Relaxed structures from a DFT study of the reaction O-InMe2* + H2O → O-InMe(OH)* + CH4 (co-reactant's ligand exchange; following O-H* + InMe3 → O-InMe2* + CH4; the grafted In is bonded to one O and one OH of the surface) on hydroxylated monoclinic HfO2(-111), with 2.3 terminal OH and 2.3 bridging OH per nm²

They can include metastable forms, forms that only their symmetry keeps from distorting, and reference structures, such as a clean host or a free molecule. Many lattices were held, and may come from another functional. Learned potentials proposed many of the starting structures, and made any amorphous part.

A slab (2 C, 19 H, 36 Hf, 1 In and 79 O atoms), relaxed in r2SCAN+rVV10 with the first 45 atoms held:
137
Lattice="11.8704 0 0 -4.9449 11.0328 0 0 0 27.5" pbc="T T F"
H 5.751 0.775 6.004
H 0.148 4.439 6
H 6.411 8.122 6.001
O 6.536 0.742 6.556
O 0.933 4.409 6.553
O 7.196 8.091 6.554
H 7.313 2.317 6.789
H 1.708 5.995 6.787
H -3.897 9.674 6.787
O 7.827 3.063 7.194
O 2.221 6.74 7.193
O -3.384 10.418 7.194
O 10.59 0.437 7.717
O 4.985 4.115 7.717
O -0.62 7.793 7.717
O 4.18 0.523 7.891
O -1.425 4.201 7.891
O 4.84 7.878 7.891
O 1.743 1.992 8.309
Hf 9.5 2.307 8.263
O 8.008 5.67 8.308
Hf 3.895 5.984 8.263
O 2.403 9.348 8.307
Hf -1.71 9.662 8.263
Hf 6.26 0.164 8.485
O 8.253 0.694 8.528
Hf 3.756 2.563 8.468
Hf 0.655 3.841 8.484
O 2.648 4.372 8.528
Hf -1.849 6.241 8.467
Hf 6.92 7.519 8.484
O -2.957 8.05 8.527
Hf 4.416 9.918 8.467
Hf 0.508 0.409 8.787
Hf 6.774 4.087 8.787
Hf 1.168 7.764 8.787
O 5.817 2.116 9.188
O 0.213 5.793 9.187
O 6.478 9.47 9.187
O -0.556 2.245 9.378
O 5.71 5.923 9.378
O 0.104 9.6 9.378
O 8.502 3.201 9.728
O 2.897 6.879 9.728
O -2.708 10.556 9.728
O 3.696 2.763 10.432
O -1.907 6.442 10.435
O 4.361 10.118 10.435
O 6.611 0.143 10.784
O 1.004 3.832 10.784
O 7.272 7.512 10.787
O 0.203 0.293 10.936
O 6.471 3.982 10.941
O 0.867 7.652 10.937
Hf 5.493 1.977 11.288
Hf -0.112 5.657 11.292
Hf 6.15 9.333 11.288
Hf -0.273 2.277 11.539
Hf 0.39 9.626 11.541
O 4.225 0.409 11.612
O -1.381 4.093 11.618
Hf 5.998 5.961 11.57
O 4.886 7.768 11.612
O 9.622 1.683 11.679
O 4.023 5.359 11.686
O -1.595 9.038 11.677
Hf -2.698 10.852 11.743
Hf 8.505 3.508 11.759
Hf 2.915 7.171 11.758
Hf 8.359 0.119 11.978
Hf 2.752 3.794 11.977
Hf -2.856 7.464 11.988
O 1.763 1.793 12.34
O 8.025 5.488 12.361
O 2.434 9.143 12.356
O 7.234 1.956 12.492
O 1.639 5.634 12.507
O -3.983 9.306 12.525
O 4.538 2.997 12.824
O -1.059 6.692 12.83
O 5.213 10.344 12.845
O -0.29 2.519 13.566
O 5.979 6.249 13.604
O 0.386 9.876 13.569
O 8.79 3.529 13.918
O -2.403 10.882 13.907
O 3.216 7.2 13.961
O 2.4 3.638 14.063
O -3.172 7.355 14.095
O 3.082 11.031 14.058
Hf 1.464 1.695 14.497
Hf 2.137 9.037 14.506
Hf 7.684 5.386 14.552
O 5.6 1.372 14.714
O -0.015 5.063 14.68
Hf 7.588 1.932 14.782
Hf 4.484 3.184 14.787
Hf 1.989 5.597 14.786
Hf -1.103 6.877 14.792
Hf -3.605 9.312 14.752
Hf 5.152 10.609 14.8
O 6.287 8.784 14.886
O 0.248 0.111 14.973
Hf -1.27 3.481 15.013
O 6.495 3.747 14.996
O 0.904 7.442 14.994
Hf -0.587 10.824 15.023
Hf 5.019 7.193 15.133
O 9.654 1.579 15.408
O 4.036 5.144 15.367
O -1.534 8.925 15.393
O 3.926 9.099 15.542
O 3.262 1.646 15.567
O -2.336 5.343 15.562
O 0.403 2.718 16.08
O 6.692 6.353 16.095
O 1.079 10.069 16.093
H 0.905 3.484 16.477
H 1.6 10.827 16.482
O 7.297 1.33 16.717
O 1.592 5.022 16.709
O -3.651 8.999 16.848
H -2.704 9.013 17.049
H 4.192 5.87 17.065
H 8.103 1.277 17.24
O 4.082 6.838 17.181
H 2.238 5.08 17.415
H 4.586 7.156 17.949
In 7.468 7.226 17.878
H -1.753 6.624 18.22
H 9.165 5.141 18.321
H 5.303 8.914 18.442
C -2.669 6.186 18.627
C 5.913 8.23 19.042
H -2.626 6.244 19.717
H 5.262 7.601 19.66
H 6.48 8.85 19.741

A slab (2 C, 19 H, 36 Hf, 1 In and 79 O atoms), relaxed in r2SCAN+rVV10 with the first 45 atoms held:
137
Lattice="11.8704 0 0 -4.9449 11.0328 0 0 0 27.5" pbc="T T F"
H 5.751 0.775 6.004
H 0.148 4.439 6
H 6.411 8.122 6.001
O 6.536 0.742 6.556
O 0.933 4.409 6.553
O 7.196 8.091 6.554
H 7.313 2.317 6.789
H 1.708 5.995 6.787
H -3.897 9.674 6.787
O 7.827 3.063 7.194
O 2.221 6.74 7.193
O -3.384 10.418 7.194
O 10.59 0.437 7.717
O 4.985 4.115 7.717
O -0.62 7.793 7.717
O 4.18 0.523 7.891
O -1.425 4.201 7.891
O 4.84 7.878 7.891
O 1.743 1.992 8.309
Hf 9.5 2.307 8.263
O 8.008 5.67 8.308
Hf 3.895 5.984 8.263
O 2.403 9.348 8.307
Hf -1.71 9.662 8.263
Hf 6.26 0.164 8.485
O 8.253 0.694 8.528
Hf 3.756 2.563 8.468
Hf 0.655 3.841 8.484
O 2.648 4.372 8.528
Hf -1.849 6.241 8.467
Hf 6.92 7.519 8.484
O -2.957 8.05 8.527
Hf 4.416 9.918 8.467
Hf 0.508 0.409 8.787
Hf 6.774 4.087 8.787
Hf 1.168 7.764 8.787
O 5.817 2.116 9.188
O 0.213 5.793 9.187
O 6.478 9.47 9.187
O -0.556 2.245 9.378
O 5.71 5.923 9.378
O 0.104 9.6 9.378
O 8.502 3.201 9.728
O 2.897 6.879 9.728
O -2.708 10.556 9.728
O 3.696 2.765 10.433
O -1.901 6.446 10.433
O 4.361 10.119 10.435
O 6.609 0.146 10.784
O 1.007 3.829 10.782
O 7.271 7.519 10.789
O 0.206 0.292 10.939
O 6.468 3.979 10.942
O 0.865 7.652 10.937
Hf 5.492 1.981 11.29
Hf -0.109 5.656 11.291
Hf 6.146 9.333 11.292
Hf -0.27 2.278 11.54
Hf 0.387 9.63 11.54
O 4.222 0.411 11.612
O -1.377 4.09 11.611
Hf 5.996 5.964 11.577
O 4.882 7.769 11.607
O 9.626 1.68 11.676
Hf 8.51 3.501 11.748
O 4.021 5.361 11.689
O -1.598 9.038 11.672
Hf -2.698 10.853 11.745
Hf 2.914 7.172 11.76
Hf 8.36 0.118 11.978
Hf 2.754 3.795 11.98
Hf -2.852 7.463 11.98
O 1.765 1.793 12.345
O 8.043 5.483 12.327
O 2.421 9.149 12.352
O 7.237 1.954 12.491
O 1.636 5.633 12.505
O -3.986 9.306 12.536
O 4.536 2.997 12.831
O -1.054 6.685 12.835
O 5.208 10.343 12.854
O -0.282 2.529 13.57
O 6 6.245 13.598
O 0.354 9.867 13.574
O 8.806 3.527 13.907
O -2.414 10.879 13.909
O 3.207 7.214 13.958
O 2.408 3.645 14.071
O -3.163 7.346 14.083
O 3.072 11.028 14.057
Hf 1.465 1.692 14.499
Hf 7.714 5.362 14.498
Hf 2.117 9.038 14.495
O 5.585 1.373 14.722
O -0.009 5.069 14.713
Hf -3.63 9.296 14.744
Hf 7.581 1.93 14.773
Hf 4.484 3.203 14.794
Hf 1.992 5.606 14.786
Hf -1.108 6.878 14.798
Hf 5.138 10.589 14.815
O 6.495 3.737 14.948
O 6.264 8.767 14.882
O 0.245 0.102 14.989
Hf -1.266 3.478 15.021
O 0.891 7.449 15.007
Hf -0.606 10.827 15.031
Hf 4.995 7.14 15.183
O 9.65 1.58 15.398
O 4.041 5.198 15.372
O -1.592 8.933 15.442
O 3.876 9.096 15.548
O 3.255 1.652 15.571
O -2.326 5.338 15.578
O 6.76 6.255 16.035
O 0.41 2.721 16.094
O 1.061 10.073 16.098
H 0.93 3.478 16.483
H 1.582 10.831 16.48
O 7.293 1.348 16.716
O 1.689 5.031 16.722
O -3.792 8.903 16.869
H 8.104 1.315 17.232
H 2.494 5.005 17.248
H -2.874 8.921 17.175
O 4.945 7.471 17.34
H 6.266 10.624 17.425
H 4.445 8.276 17.52
H 4.472 10.578 17.659
In 7.02 7.263 17.774
C 5.437 10.829 18.109
H 10.402 0.855 18.361
H 5.567 10.229 19.012
H 8.772 6.469 19.66
C 7.761 6.87 19.732
H 7.119 6.144 20.23
H 7.781 7.796 20.307

A slab (2 C, 19 H, 36 Hf, 1 In and 79 O atoms), relaxed in r2SCAN+rVV10 with the first 45 atoms held:
137
Lattice="11.8704 0 0 -4.9449 11.0328 0 0 0 27.5" pbc="T T F"
H 5.751 0.775 6.004
H 0.148 4.439 6
H 6.411 8.122 6.001
O 6.536 0.742 6.556
O 0.933 4.409 6.553
O 7.196 8.091 6.554
H 7.313 2.317 6.789
H 1.708 5.995 6.787
H -3.897 9.674 6.787
O 7.827 3.063 7.194
O 2.221 6.74 7.193
O -3.384 10.418 7.194
O 10.59 0.437 7.717
O 4.985 4.115 7.717
O -0.62 7.793 7.717
O 4.18 0.523 7.891
O -1.425 4.201 7.891
O 4.84 7.878 7.891
O 1.743 1.992 8.309
Hf 9.5 2.307 8.263
O 8.008 5.67 8.308
Hf 3.895 5.984 8.263
O 2.403 9.348 8.307
Hf -1.71 9.662 8.263
Hf 6.26 0.164 8.485
O 8.253 0.694 8.528
Hf 3.756 2.563 8.468
Hf 0.655 3.841 8.484
O 2.648 4.372 8.528
Hf -1.849 6.241 8.467
Hf 6.92 7.519 8.484
O -2.957 8.05 8.527
Hf 4.416 9.918 8.467
Hf 0.508 0.409 8.787
Hf 6.774 4.087 8.787
Hf 1.168 7.764 8.787
O 5.817 2.116 9.188
O 0.213 5.793 9.187
O 6.478 9.47 9.187
O -0.556 2.245 9.378
O 5.71 5.923 9.378
O 0.104 9.6 9.378
O 8.502 3.201 9.728
O 2.897 6.879 9.728
O -2.708 10.556 9.728
O 3.698 2.776 10.435
O -1.9 6.452 10.435
O 4.368 10.139 10.434
O 6.61 0.149 10.789
O 1.014 3.83 10.789
O 7.278 7.519 10.776
O 0.205 0.296 10.941
O 6.471 3.98 10.941
O 0.868 7.652 10.941
Hf 5.477 1.99 11.309
Hf -0.105 5.655 11.292
Hf 6.15 9.334 11.288
Hf -0.267 2.285 11.541
Hf 6 5.965 11.536
Hf 0.389 9.635 11.54
O 4.217 0.407 11.6
O -1.381 4.094 11.594
O 4.875 7.772 11.563
O 9.628 1.681 11.689
O 4.031 5.361 11.708
O -1.594 9.038 11.679
Hf -2.703 10.851 11.748
Hf 8.512 3.507 11.751
Hf 2.91 7.172 11.754
Hf 8.359 0.116 11.98
Hf 2.772 3.785 12.008
Hf -2.852 7.469 11.984
O 8.031 5.491 12.34
O 2.43 9.155 12.347
O 1.762 1.797 12.352
O 7.243 1.95 12.497
O 1.636 5.625 12.516
O -3.99 9.302 12.529
O -1.059 6.68 12.843
O 4.518 2.956 12.862
O 5.198 10.322 12.862
O 6.02 6.354 13.547
O -0.283 2.555 13.571
O 0.385 9.898 13.573
O 8.838 3.538 13.9
O 3.201 7.225 13.919
O -2.409 10.871 13.9
O 2.423 3.656 14.111
O -3.164 7.365 14.097
O 3.074 11.028 14.085
Hf 1.464 1.694 14.5
Hf 7.714 5.402 14.511
Hf 2.137 9.04 14.492
Hf 7.595 1.966 14.727
O 6.497 3.788 14.746
O -0.014 5.083 14.744
O 5.606 1.394 14.788
Hf 1.988 5.622 14.793
Hf -1.108 6.89 14.805
Hf -3.612 9.313 14.773
Hf 5.146 10.585 14.819
Hf 4.467 3.212 14.894
O 6.288 8.786 14.919
O 0.236 0.116 14.966
Hf -1.26 3.484 15.035
O 0.9 7.461 15.002
Hf -0.603 10.84 15.026
Hf 5.029 7.143 15.062
O 9.63 1.573 15.413
O 4.04 5.278 15.376
O -1.548 8.939 15.421
O 3.236 1.609 15.561
O -2.345 5.348 15.573
O 3.91 9.044 15.558
O 0.412 2.717 16.093
O 6.63 6.258 16.062
O 1.074 10.068 16.111
H 0.932 3.474 16.487
H 1.576 10.785 16.54
O 1.703 5.004 16.72
O 7.256 1.741 16.773
O -3.727 8.951 16.86
H 5.972 2.692 17.122
O 5.173 3.308 17.058
H 5.55 4.204 17.06
H -2.803 8.938 17.145
H 8.049 1.736 17.32
H 2.495 4.922 17.259
H 4.767 8.659 17.823
In 7.162 7.272 17.887
H -2.159 6.35 18.132
H 4.492 7.005 18.404
C 5.165 7.868 18.463
C 8.859 6.328 18.813
H 8.635 5.283 19.039
H 5.148 8.225 19.494
H -2.743 6.832 19.743

A slab (2 C, 19 H, 36 Hf, 1 In and 79 O atoms), relaxed in r2SCAN+rVV10 with the first 45 atoms held:
137
Lattice="11.8704 0 0 -4.9449 11.0328 0 0 0 27.5" pbc="T T F"
H 5.751 0.775 6.004
H 0.148 4.439 6
H 6.411 8.122 6.001
O 6.536 0.742 6.556
O 0.933 4.409 6.553
O 7.196 8.091 6.554
H 7.313 2.317 6.789
H 1.708 5.995 6.787
H -3.897 9.674 6.787
O 7.827 3.063 7.194
O 2.221 6.74 7.193
O -3.384 10.418 7.194
O 10.59 0.437 7.717
O 4.985 4.115 7.717
O -0.62 7.793 7.717
O 4.18 0.523 7.891
O -1.425 4.201 7.891
O 4.84 7.878 7.891
O 1.743 1.992 8.309
Hf 9.5 2.307 8.263
O 8.008 5.67 8.308
Hf 3.895 5.984 8.263
O 2.403 9.348 8.307
Hf -1.71 9.662 8.263
Hf 6.26 0.164 8.485
O 8.253 0.694 8.528
Hf 3.756 2.563 8.468
Hf 0.655 3.841 8.484
O 2.648 4.372 8.528
Hf -1.849 6.241 8.467
Hf 6.92 7.519 8.484
O -2.957 8.05 8.527
Hf 4.416 9.918 8.467
Hf 0.508 0.409 8.787
Hf 6.774 4.087 8.787
Hf 1.168 7.764 8.787
O 5.817 2.116 9.188
O 0.213 5.793 9.187
O 6.478 9.47 9.187
O -0.556 2.245 9.378
O 5.71 5.923 9.378
O 0.104 9.6 9.378
O 8.502 3.201 9.728
O 2.897 6.879 9.728
O -2.708 10.556 9.728
O 3.697 2.772 10.439
O -1.901 6.447 10.435
O 4.366 10.136 10.433
O 6.608 0.152 10.79
O 1.014 3.829 10.791
O 7.277 7.517 10.777
O 0.205 0.296 10.94
O 6.471 3.978 10.941
O 0.867 7.65 10.94
Hf 5.475 1.99 11.314
Hf -0.105 5.653 11.292
Hf 6.149 9.333 11.289
Hf -0.268 2.284 11.542
Hf 5.999 5.962 11.536
Hf 0.389 9.633 11.536
O 4.218 0.407 11.613
O -1.38 4.093 11.602
O 4.877 7.772 11.572
O 9.626 1.682 11.686
O 4.027 5.36 11.697
O -1.596 9.037 11.674
Hf -2.704 10.85 11.747
Hf 8.512 3.509 11.751
Hf 2.911 7.17 11.755
Hf 8.359 0.116 11.977
Hf 2.773 3.784 12.012
Hf -2.852 7.467 11.984
O 8.029 5.489 12.343
O 2.431 9.155 12.343
O 1.76 1.796 12.355
O 7.242 1.954 12.502
O 1.636 5.621 12.518
O -3.99 9.303 12.526
O -1.057 6.681 12.842
O 4.528 2.972 12.871
O 5.199 10.331 12.857
O 6.005 6.321 13.548
O -0.291 2.546 13.574
O 0.38 9.87 13.568
O 8.821 3.534 13.904
O 3.195 7.223 13.917
O -2.417 10.87 13.9
O 2.421 3.648 14.115
O -3.165 7.363 14.093
O 3.073 11.022 14.08
Hf 1.46 1.692 14.502
Hf 7.708 5.401 14.523
Hf 2.136 9.033 14.491
O 5.597 1.378 14.745
Hf 7.588 1.957 14.727
O -0.015 5.078 14.745
O 6.497 3.776 14.848
Hf 1.988 5.619 14.79
Hf -1.109 6.888 14.804
Hf -3.62 9.309 14.775
Hf 5.142 10.583 14.815
Hf 4.48 3.223 14.908
O 6.278 8.79 14.884
O 0.232 0.117 14.977
Hf -1.267 3.482 15.034
O 0.899 7.456 15.009
Hf -0.605 10.83 15.007
Hf 5.03 7.139 15.064
O 9.618 1.576 15.419
O 4.037 5.274 15.371
O -1.554 8.935 15.421
O 3.226 1.601 15.582
O -2.344 5.347 15.571
O 3.909 9.042 15.558
O 6.658 6.315 16.034
O 0.406 2.719 16.097
O 1.067 10.069 16.105
H 0.926 3.477 16.486
H 1.578 10.795 16.515
O 1.71 5.004 16.723
O 7.229 1.64 16.769
O -3.741 8.94 16.859
H 5.944 2.5 17.12
O 5.053 2.993 17.107
H -2.816 8.922 17.141
H 2.515 4.966 17.249
H 8.017 1.666 17.322
H 4.41 2.387 17.497
H 4.764 8.665 17.816
In 7.146 7.25 17.894
H -2.18 6.321 18.147
H 4.474 7 18.363
C 5.147 7.861 18.448
C 8.84 6.315 18.831
H 8.606 5.276 19.073
H 5.114 8.201 19.485
H -2.756 6.832 19.752

A slab (2 C, 19 H, 36 Hf, 1 In and 79 O atoms), relaxed in r2SCAN+rVV10 with the first 45 atoms held:
137
Lattice="11.8704 0 0 -4.9449 11.0328 0 0 0 27.5" pbc="T T F"
H 5.751 0.775 6.004
H 0.148 4.439 6
H 6.411 8.122 6.001
O 6.536 0.742 6.556
O 0.933 4.409 6.553
O 7.196 8.091 6.554
H 7.313 2.317 6.789
H 1.708 5.995 6.787
H -3.897 9.674 6.787
O 7.827 3.063 7.194
O 2.221 6.74 7.193
O -3.384 10.418 7.194
O 10.59 0.437 7.717
O 4.985 4.115 7.717
O -0.62 7.793 7.717
O 4.18 0.523 7.891
O -1.425 4.201 7.891
O 4.84 7.878 7.891
O 1.743 1.992 8.309
Hf 9.5 2.307 8.263
O 8.008 5.67 8.308
Hf 3.895 5.984 8.263
O 2.403 9.348 8.307
Hf -1.71 9.662 8.263
Hf 6.26 0.164 8.485
O 8.253 0.694 8.528
Hf 3.756 2.563 8.468
Hf 0.655 3.841 8.484
O 2.648 4.372 8.528
Hf -1.849 6.241 8.467
Hf 6.92 7.519 8.484
O -2.957 8.05 8.527
Hf 4.416 9.918 8.467
Hf 0.508 0.409 8.787
Hf 6.774 4.087 8.787
Hf 1.168 7.764 8.787
O 5.817 2.116 9.188
O 0.213 5.793 9.187
O 6.478 9.47 9.187
O -0.556 2.245 9.378
O 5.71 5.923 9.378
O 0.104 9.6 9.378
O 8.502 3.201 9.728
O 2.897 6.879 9.728
O -2.708 10.556 9.728
O 3.698 2.782 10.437
O -1.899 6.45 10.434
O 4.368 10.141 10.433
O 6.611 0.151 10.79
O 1.018 3.829 10.791
O 7.278 7.518 10.775
O 0.206 0.297 10.941
O 6.47 3.98 10.942
O 0.868 7.653 10.941
Hf 5.475 1.992 11.311
Hf -0.101 5.653 11.29
Hf 6.149 9.333 11.288
Hf -0.266 2.286 11.541
Hf 5.999 5.965 11.537
Hf 0.391 9.637 11.54
O 4.217 0.406 11.595
O -1.379 4.093 11.592
O 4.873 7.772 11.56
O 9.631 1.682 11.693
O 4.031 5.362 11.714
O -1.592 9.035 11.682
Hf -2.701 10.849 11.745
Hf 8.513 3.509 11.75
Hf 2.909 7.172 11.756
Hf 8.36 0.118 11.979
Hf 2.772 3.788 12.019
Hf -2.853 7.467 11.98
O 8.031 5.49 12.338
O 2.432 9.157 12.346
O 1.765 1.796 12.353
O 7.244 1.953 12.497
O 1.634 5.626 12.52
O -3.99 9.302 12.525
O -1.061 6.667 12.84
O 4.512 2.951 12.867
O 5.199 10.321 12.861
O 6.03 6.368 13.543
O -0.274 2.566 13.574
O 0.39 9.906 13.57
O 8.847 3.541 13.898
O 3.203 7.234 13.923
O -2.405 10.867 13.894
O 8.026 0 14.085
O 2.411 3.656 14.134
O -3.16 7.368 14.092
Hf 1.476 1.686 14.49
Hf 7.714 5.404 14.512
Hf 2.141 9.046 14.491
Hf 7.6 1.969 14.729
O 5.615 1.389 14.793
O 6.505 3.786 14.751
O -0.004 5.089 14.796
Hf 2.012 5.635 14.813
Hf -1.107 6.896 14.795
Hf -3.61 9.314 14.769
Hf 5.149 10.586 14.818
Hf 4.472 3.211 14.903
O 6.29 8.79 14.916
O 0.239 0.12 14.959
Hf -1.26 3.488 15.03
O 0.895 7.473 14.983
Hf -0.598 10.841 15.028
Hf 5.034 7.143 15.065
O 4.072 5.258 15.321
O 9.642 1.581 15.416
O -1.547 8.938 15.422
O 3.236 1.596 15.557
O -2.345 5.351 15.572
O 3.915 9.049 15.558
O 0.423 2.707 16.11
O 6.643 6.273 16.056
O 1.076 10.065 16.115
H 0.98 3.395 16.527
H 1.579 10.782 16.543
O 7.271 1.742 16.776
O 1.863 5.279 16.794
O -3.728 8.968 16.858
H 5.979 2.671 17.121
O 5.138 3.228 17.065
H -2.804 8.955 17.144
H 5.41 4.148 17.198
H 8.065 1.74 17.319
H 1.089 5.554 17.292
H 4.8 8.72 17.84
In 7.159 7.287 17.881
H -2.152 6.414 18.101
H 4.465 7.035 18.288
C 5.155 7.874 18.433
C 8.874 6.355 18.791
H 8.674 5.301 18.991
H 5.109 8.155 19.488
H -2.731 6.843 19.73

A slab (2 C, 19 H, 36 Hf, 1 In and 79 O atoms), relaxed in r2SCAN+rVV10 with the first 45 atoms held:
137
Lattice="11.8704 0 0 -4.9449 11.0328 0 0 0 27.5" pbc="T T F"
H 5.751 0.775 6.004
H 0.148 4.439 6
H 6.411 8.122 6.001
O 6.536 0.742 6.556
O 0.933 4.409 6.553
O 7.196 8.091 6.554
H 7.313 2.317 6.789
H 1.708 5.995 6.787
H -3.897 9.674 6.787
O 7.827 3.063 7.194
O 2.221 6.74 7.193
O -3.384 10.418 7.194
O 10.59 0.437 7.717
O 4.985 4.115 7.717
O -0.62 7.793 7.717
O 4.18 0.523 7.891
O -1.425 4.201 7.891
O 4.84 7.878 7.891
O 1.743 1.992 8.309
Hf 9.5 2.307 8.263
O 8.008 5.67 8.308
Hf 3.895 5.984 8.263
O 2.403 9.348 8.307
Hf -1.71 9.662 8.263
Hf 6.26 0.164 8.485
O 8.253 0.694 8.528
Hf 3.756 2.563 8.468
Hf 0.655 3.841 8.484
O 2.648 4.372 8.528
Hf -1.849 6.241 8.467
Hf 6.92 7.519 8.484
O -2.957 8.05 8.527
Hf 4.416 9.918 8.467
Hf 0.508 0.409 8.787
Hf 6.774 4.087 8.787
Hf 1.168 7.764 8.787
O 5.817 2.116 9.188
O 0.213 5.793 9.187
O 6.478 9.47 9.187
O -0.556 2.245 9.378
O 5.71 5.923 9.378
O 0.104 9.6 9.378
O 8.502 3.201 9.728
O 2.897 6.879 9.728
O -2.708 10.556 9.728
O 3.701 2.774 10.433
O -1.908 6.453 10.439
O 4.371 10.132 10.434
O 6.611 0.152 10.778
O 1.003 3.832 10.787
O 7.285 7.515 10.791
O 0.209 0.293 10.943
O 6.471 3.979 10.939
O 0.864 7.654 10.94
Hf 5.491 1.979 11.29
Hf -0.13 5.668 11.31
Hf 6.159 9.331 11.292
Hf -0.27 2.283 11.54
Hf 6.004 5.965 11.539
Hf 0.388 9.634 11.536
O 4.215 0.415 11.591
O -1.387 4.088 11.608
O 4.885 7.771 11.577
O 9.626 1.683 11.685
O 4.025 5.36 11.684
Hf 2.914 7.176 11.747
O -1.59 9.038 11.694
Hf -2.7 10.848 11.748
Hf 8.505 3.503 11.761
Hf 8.362 0.122 11.975
Hf 2.753 3.795 11.976
Hf -2.835 7.453 12.021
O 1.768 1.799 12.346
O 2.433 9.159 12.332
O 8.022 5.482 12.364
O 7.229 1.948 12.497
O 1.636 5.628 12.503
O -3.979 9.299 12.545
O 4.534 2.993 12.843
O -1.076 6.649 12.87
O 5.209 10.334 12.855
O -0.274 2.55 13.572
O 5.985 6.274 13.564
O 0.396 9.946 13.555
O 8.792 3.511 13.912
O 3.235 7.212 13.899
O -2.41 10.899 13.91
O 2.411 3.665 14.082
O -3.169 7.349 14.138
O 3.091 11.03 14.069
Hf 1.468 1.699 14.493
Hf 7.698 5.378 14.547
Hf 2.143 9.051 14.464
Hf 1.991 5.64 14.731
O 5.591 1.399 14.758
Hf 7.586 1.93 14.793
Hf 4.482 3.215 14.805
O -0.006 5.075 14.779
O 0.908 7.479 14.82
Hf -3.616 9.313 14.783
Hf 5.148 10.583 14.814
Hf -1.13 6.883 14.905
O 6.278 8.781 14.882
O 0.244 0.117 14.985
Hf -1.28 3.48 15.025
O 6.488 3.755 14.973
Hf -0.6 10.842 15.018
Hf 5.033 7.135 15.073
O 9.664 1.575 15.413
O 4.006 5.239 15.407
O -1.556 8.972 15.416
O 3.908 9.038 15.548
O 3.254 1.672 15.57
O -2.369 5.289 15.575
O 6.641 6.306 16.05
O 0.413 2.718 16.105
O 1.057 10.032 16.1
H 0.91 3.448 16.524
H 1.582 10.777 16.5
O 7.309 1.316 16.722
O 1.633 5.354 16.772
O -3.743 8.899 16.863
H 0.364 6.3 17.124
O -0.431 6.928 17.079
H 8.113 1.274 17.248
H -0.045 7.815 17.152
H -2.824 8.881 17.161
H 2.419 5.355 17.327
H 4.63 8.568 17.714
In 7.092 7.252 17.916
H -2.401 5.998 18.261
C 5.1 7.915 18.454
H 4.461 7.038 18.604
C 8.655 6.21 18.952
H 8.257 5.272 19.344
H 5.136 8.459 19.4
H -2.834 6.8 19.787

A slab (1 C, 15 H, 36 Hf, 1 In and 79 O atoms), relaxed in r2SCAN+rVV10 with the first 45 atoms held:
132
Lattice="11.8704 0 0 -4.9449 11.0328 0 0 0 27.5" pbc="T T F"
H 5.751 0.775 6.004
H 0.148 4.439 6
H 6.411 8.122 6.001
O 6.536 0.742 6.556
O 0.933 4.409 6.553
O 7.196 8.091 6.554
H 7.313 2.317 6.789
H 1.708 5.995 6.787
H -3.897 9.674 6.787
O 7.827 3.063 7.194
O 2.221 6.74 7.193
O -3.384 10.418 7.194
O 10.59 0.437 7.717
O 4.985 4.115 7.717
O -0.62 7.793 7.717
O 4.18 0.523 7.891
O -1.425 4.201 7.891
O 4.84 7.878 7.891
O 1.743 1.992 8.309
Hf 9.5 2.307 8.263
O 8.008 5.67 8.308
Hf 3.895 5.984 8.263
O 2.403 9.348 8.307
Hf -1.71 9.662 8.263
Hf 6.26 0.164 8.485
O 8.253 0.694 8.528
Hf 3.756 2.563 8.468
Hf 0.655 3.841 8.484
O 2.648 4.372 8.528
Hf -1.849 6.241 8.467
Hf 6.92 7.519 8.484
O -2.957 8.05 8.527
Hf 4.416 9.918 8.467
Hf 0.508 0.409 8.787
Hf 6.774 4.087 8.787
Hf 1.168 7.764 8.787
O 5.817 2.116 9.188
O 0.213 5.793 9.187
O 6.478 9.47 9.187
O -0.556 2.245 9.378
O 5.71 5.923 9.378
O 0.104 9.6 9.378
O 8.502 3.201 9.728
O 2.897 6.879 9.728
O -2.708 10.556 9.728
O 3.695 2.764 10.433
O -1.9 6.446 10.434
O 4.359 10.116 10.434
O 6.607 0.145 10.782
O 1.007 3.83 10.784
O 7.272 7.517 10.789
O 0.206 0.292 10.938
O 6.468 3.979 10.942
O 0.865 7.652 10.936
Hf 5.491 1.981 11.29
Hf -0.109 5.657 11.292
Hf 6.148 9.331 11.29
Hf -0.27 2.278 11.54
Hf 0.386 9.628 11.541
O 4.222 0.41 11.615
O -1.377 4.09 11.614
Hf 5.996 5.963 11.578
O 4.883 7.768 11.609
O 9.626 1.68 11.672
Hf 8.51 3.5 11.748
O 4.02 5.361 11.69
O -1.598 9.037 11.672
Hf -2.699 10.852 11.746
Hf 2.915 7.173 11.76
Hf 8.357 0.12 11.973
Hf 2.753 3.796 11.981
Hf -2.852 7.463 11.982
O 1.764 1.793 12.346
O 8.044 5.481 12.329
O 2.42 9.148 12.352
O 7.235 1.954 12.489
O 1.638 5.635 12.507
O -3.985 9.305 12.536
O 4.536 2.998 12.831
O -1.054 6.686 12.837
O 5.208 10.347 12.842
O -0.286 2.523 13.572
O 5.999 6.237 13.599
O 0.354 9.863 13.576
O 8.808 3.52 13.911
O -2.417 10.876 13.911
O 3.209 7.221 13.964
O 3.073 11.029 14.05
O 2.406 3.645 14.071
O -3.164 7.345 14.085
Hf 1.464 1.689 14.5
Hf 7.715 5.358 14.499
Hf 2.119 9.042 14.5
O 5.585 1.371 14.721
O -0.01 5.068 14.715
Hf -3.633 9.294 14.75
Hf 7.58 1.926 14.777
Hf 4.484 3.202 14.794
Hf 1.992 5.606 14.788
Hf -1.108 6.878 14.801
Hf 5.14 10.59 14.799
O 6.26 8.763 14.863
O 0.242 0.1 14.991
Hf -1.265 3.475 15.026
O 6.497 3.733 14.953
O 0.891 7.449 15.007
Hf -0.608 10.825 15.031
Hf 4.997 7.139 15.181
O 9.652 1.571 15.409
O 4.041 5.197 15.37
O -1.597 8.933 15.447
O 3.255 1.651 15.57
O -2.326 5.335 15.578
O 3.881 9.113 15.561
O 6.76 6.253 16.034
O 0.415 2.721 16.091
O 1.058 10.072 16.099
H 0.932 3.476 16.484
H 1.58 10.829 16.484
O 7.293 1.336 16.717
O 1.69 5.034 16.724
O -3.818 8.902 16.873
H 8.107 1.285 17.225
H -2.908 8.943 17.2
H 2.494 5.008 17.252
O 4.947 7.474 17.336
H 4.433 8.272 17.51
In 7.021 7.247 17.779
H 8.659 6.282 19.691
C 7.738 6.862 19.746
H 7.936 7.808 20.249
H 6.989 6.301 20.304
